Calculated properties

low-density a-InGaZnO4 (ρ = 5.53 g/cm³), Ga atom (bonded to 4 O at 1.78 to 1.90 Å), defect-free, quenched sample 5 by r2SCAN with semicore states (remark: such values missed their lab check; a learned potential made the glass) => ⁷¹Ga quadrupolar coupling constant C_Q 19.3 MHz